Computed values

DFT-r2SCAN predicts that Ni2Si (#129) has a shear modulus of elasticity of 60.6 GPa, a Young's modulus of elasticity of 165 GPa, a Poisson's coefficient ν of 0.36, a ρ of 7.17 g/cm3, an inverse volume compressibility of 202 GPa and a universal elastic anisotropy index of 1.7. Experiment gives Ni2Si (Pnma) a Young's modulus of 160.88 GPa and a density of 7.2 g/cm³ (290 K). Experiment gives Ni2Si (orthorhombic Pbnm, Pnma) a bulk modulus of 147 GPa (x-ray diffraction).
r2SCAN+U predicts that RaCrP2O7 (#2) has a hole effective mass along b of 15 m₀.
r2SCAN+rVV10 gives C11H7BF9N3 (P21) a nearest-neighbour C–H distance of 1.08 angstrom, a nearest-neighbour C–N distance of 1.30 angstrom, a nearest-neighbour C–F distance of 1.33 angstrom, a minimum C–C interatomic distance of 1.38 angstrom and a nearest-neighbour B–F distance of 1.39 angstrom.
DFT-r2SCAN gives CuNiSe3 (#12) a principal component of the electric field gradient at the copper site of -2.42 ×10²¹ V/m², a Cu-site field-gradient asymmetry parameter of 0.71, an unsigned quadrupole coupling constant (QCC) of Cu of 12.9 MHz, a highest zero-field quadrupole resonance frequency of the Cu nuclei of 6.96 MHz, a principal component of the electric field gradient at the nickel site of 1.48 ×10²¹ V/m² and a Ni-site field-gradient asymmetry parameter of 0.55.
DFT-r2SCAN gives Sc3AgGa2 (#123) a plasma energy ħω_p of 2.84 eV, a √⟨v_F²⟩ of 2.87 ×10⁵ m/s, a ρ·λ of 19.9 ×10⁻¹⁶ Ω m², a lowest plasma frequency ω_p of 2.58 eV, a ħω_p (max) of 2.96 eV and an electrical resistivity times electron mean free path (ρ·λ) for transport along the best axis of 18.5 ×10⁻¹⁶ Ω m².
r2SCAN+rVV10 gives KFePuSe3 (#11) a calculated minimum direct band gap of 0.42 eV and a calculated E_g (with SOC) of 0.32 eV.
DFT-HSE06 gives Ce3Y5N8 (R-3m) a calculated bandgap energy of 0.0 eV.
DFT-r2SCAN gives CrFeNi2 (#119) a hyperbolic bandwidth of 0.00 eV and an average imaginary part of the interband relative permittivity (800–2500 nm) of 38.
DFT-r2SCAN predicts that Ni5PtAl6 (#65) has a R(450 nm) of 47 %, a R(550 nm) of 38 %, a R(633 nm) of 34 % and a R(650 nm) of 35 %.
DFT-r2SCAN gives CsLi7(P2O7)2 (#2) a bulk modulus K of 57 GPa.
r2SCAN+SOC gives (C4H10N2)(C6H6O2) (#2) a spin-splitting energy ΔE (VB) of 0.00 meV, a linear spin-splitting coefficient for holes of 0.00 eV Å, a spin splitting of the conduction band of 0.00 meV and a conduction-band spin-splitting coefficient α of 0.00 eV Å.
r2SCAN+SOC gives FrAgCl2 (#63) a spin-splitting energy ΔE (VB) of 0.00 meV, a linear spin-splitting coefficient for holes of 0.00 eV Å, a spin splitting of the conduction band of 0.00 meV and a conduction-band spin-splitting coefficient α of 0.00 eV Å.
DFT-r2SCAN gives Hf3Ni2Cu4 (#189) a R(450 nm) of 51 %, a R(550 nm) of 48 %, a R(633 nm) of 52 % and a R(650 nm) of 52 %.
r2SCAN+U gives V4OF11 (P-1) a volume magnetization μ_0M of 0.41 T.
DFT-r2SCAN gives Ta2NiZn3 (P63/mmc) a hyperbolic bandwidth of 0.00 eV and an average imaginary part of the interband relative permittivity (800–2500 nm) of 49.
DFT-r2SCAN predicts that LiEu2Fe2N3 (C2/c) has a europium site moment of 6.56 μB.